Calculated properties

Calculations on V₃Li₂O₅ (space group P4₁) with a study of an altermagnet's splitting in HSE06 (with r²SCAN+U's k-mesh correction) (remark: from a coarse k-mesh) yield a HSE06 mean altermagnetic band splitting of 0.032 eV.

With r²SCAN+rVV10, we obtain for Mo₂YKO₈ (space group Pbcn) a shear modulus μ of 19 GPa and an E of 49 GPa.